Computed values

When cerium cadmium fluoride (CeCdF$_{6}$) (Pmn2$_{1}$, no. 31) is calculated with DFT-r2SCAN, the shear modulus is 35 GPa and the Young's modulus is 90 GPa.
We ran DFT-HSE06 on SrBiSe$_{2}$F (P4/nmm, no. 129) and found that its calculated least direct gap is 1.00 eV.
We ran DFT-PBE on Mg3Mn5O12 (P1) and found that its volume is 9.9 Å³ per atom.
We ran DFT-r2SCAN on intermetallic BaNiIn$_{2}$ (Cmcm, no. 63) and found that its energy of formation is -0.40 eV per atom.